Computed values

According to r²SCAN, an antimony dopant on a nitrogen site (Sb_N) in hexagonal indium nitride (substituted fraction x = 1/18) has a substitution energy E_sub of 2.8 eV. According to HSE, a cadmium dopant on an aluminum site (Cd_Al) in tetragonal Al4Ni3Pt in I4/mmm (substituted fraction x = 1/16) has a substitution energy E_sub of 1.7 eV. According to GAM, a hafnium dopant on an indium site (Hf_In) (site 2 of 3) in monoclinic ordered In0.375Al0.625P0.75As0.25 in Pm (substituted fraction x = 1/6) has a substitution energy E_sub of 1.0 eV. At the GGA-PBEsol level, a germanium dopant on a phosphorus site (Ge_P) in tetragonal Al3N2P in I-4m2 (substituted fraction x = 1/9) shows a substitution energy E_sub of 2.1 eV. At the HSE level, a calcium dopant on an indium site (Ca_In) in thortveitite-type indium germanate (substituted fraction x = 1/6) (remark: doubtful: it includes the strain energy of another functional's geometry) shows a substitution energy E_sub of -1.0 eV. According to r2SCAN+D3(BJ), a molybdenum dopant on a tantalum site (Mo_Ta) in tetragonal TaHfSe in P4/nmm (substituted fraction x = 1/8) has a substitution energy E_sub of 0.0 eV. According to GGA-PBEsol, a barium dopant on a rubidium site (Ba_Rb) in tetragonal LiRbTe in P4/nmm (substituted fraction x = 1/16) has a substitution energy E_sub of 0.4 eV. According to r2SCAN+D3(BJ), a niobium dopant on a hafnium site (Nb_Hf) (site 1 of 2) in trigonal ordered Hf0.5Ti0.5S1.25Se0.75 in P3m1 (substituted fraction x = 1/8) has a substitution energy E_sub of 1.9 eV. According to r²SCAN, a nitrogen dopant on an oxygen site (N_O) (3-fold site) in monoclinic InSr2SbO6 in C2/m (substituted fraction x = 1/18) has a substitution energy E_sub of 5.1 eV. At the r²SCAN level, iron at a substitutional site (Fe_Au) in cubic gold in Im-3m (substituted fraction x = 1/32) (remark: doubtful: the run may have ended in a false, metastable or unconverged electronic or spin state) shows a substitution energy E_sub of 0.5 eV. According to vdW-DF-C09, cobalt at a substitutional site (Co_Rh) in face-centered cubic rhodium (substituted fraction x = 1/27) (remark: doubtful: it includes the strain energy of another functional's geometry) has a substitution energy E_sub of 0.3 eV. According to GGA-PBEsol, Al substituting for Zn (site 4 of 4) in Hg2Zn4STe5 in P1 (1 in 12) has a substitution energy E_sub of 0.4 eV. At the HSE level, a magnesium dopant on a manganese site (Mg_Mn) (site 2 of 2) in rhombohedral SnMn2CaO6 in R3 (substituted fraction x = 1/8) shows a substitution energy E_sub of -1.6 eV. At the GGA-PBEsol level, Ni substituting for Pb in rock-salt PbSe in Fm-3m (1 in 16) shows a substitution energy E_sub of 2.2 eV. At the SevenNet-l3i5 (machine-learned potential) level, a gold dopant on a rhodium site (Au_Rh) (site 1 of 3) in trigonal Rh2MoZr3 in P-3m1 (substituted fraction x = 1/12) shows a substitution energy E_sub of 0.8 eV. According to HSE, Ni substituting for Pd (next to 6 Pd and 8 Sc) in Sc4RhPd3 in P4/mmm (1 in 12) has a substitution energy E_sub of 1.1 eV. According to BEEF-vdW, a hafnium dopant on a lanthanum site (Hf_La) (next to 2 S, 1 Sn and 3 Te) in triclinic ordered La3SnTe1.5S0.5 in P-1 (substituted fraction x = 1/18) (remark: doubtful: it includes the strain energy of another functional's geometry) has a substitution energy E_sub of 3.0 eV. According to HSE, a silicon dopant on a sulfur site (Si_S) in kesterite CZTS (substituted fraction x = 1/16) (remark: doubtful: the cell isn't fully relaxed) has a substitution energy E_sub of 3.3 eV. According to HSE, a boron dopant on an aluminum site (B_Al) in orthorhombic yttrium orthoaluminate in Pnma (substituted fraction x = 1/8) has a substitution energy E_sub of 3.6 eV. According to HSE, a gallium dopant on a boron site (Ga_B) in monoclinic Ni6IrCa3B2 in C2/m (substituted fraction x = 1/6) (remark: doubtful: it includes the strain energy of another functional's geometry) has a substitution energy E_sub of 1.2 eV. According to MACE-MPA-0 (machine-learned potential), lithium at a substitutional site (Li_Ag) in hcp silver (substituted fraction x = 1/36) has a substitution energy E_sub of -0.6 eV. According to HSE, an indium dopant on a lead site (In_Pb) (site 1 of 4) in monoclinic Pb7S5Se2 in C2/m (substituted fraction x = 1/21) (remark: doubtful: it includes the strain energy of another functional's geometry) has a substitution energy E_sub of 0.7 eV. At the HSE level, an iodine dopant on a tellurium site (I_Te) in hexagonal Sc10Sb3Te3 in P-62m (substituted fraction x = 1/6) shows a substitution energy E_sub of 1.8 eV. At the HSE level, Mn substituting for Fe (site 2 of 2) in LiFeO3 in P1 (1 in 6) (remark: not the ground state; doubtful: it includes the strain energy of another functional's geometry) shows a substitution energy E_sub of -0.6 eV. According to r2SCAN+rVV10, an antimony dopant on a tellurium site (Sb_Te) in trigonal ordered Cs0.5Rb0.5Te0.5Se0.5 in P3m1 (substituted fraction x = 1/9) has a substitution energy E_sub of 1.6 eV. According to r2SCAN+SOC, a lead dopant on an aluminum site (Pb_Al) in trigonal AlCuY in P31m (substituted fraction x = 1/9) has a substitution energy E_sub of 0.3 eV. According to rMS-RPBEl, Mn substituting for Cr in Ta3W4Cr in P4/mmm (1 in 4) (remark: doubtful: it includes the strain energy of another functional's geometry) has a substitution energy E_sub of 0.1 eV. According to r2SCAN+rVV10, a carbon dopant on a boron site (C_B) in hexagonal MoTiB4 in P6/mmm (substituted fraction x = 1/16) has a substitution energy E_sub of 2.2 eV. At the r2SCAN+rVV10 level, Te substituting for V in Zn3V2O8 in Cmce (1 in 4) shows a substitution energy E_sub of 6.7 eV. According to r²SCAN, a gold dopant on a copper site (Au_Cu) in tetragonal Al5CuTa2 in P4/mmm (substituted fraction x = 1/4) has a substitution energy E_sub of 0.2 eV. According to GGA-PBEsol, a platinum dopant on a cobalt site (Pt_Co) in tetragonal NiPdCoMn in P42/mmc (substituted fraction x = 1/8) has a substitution energy E_sub of -0.8 eV. At the DFT-LDA level, an iridium dopant on an indium site (Ir_In) in hexagonal GaInS3 in P61 (substituted fraction x = 1/6) (remark: doubtful: it includes the strain energy of another functional's geometry) shows a substitution energy E_sub of 1.9 eV.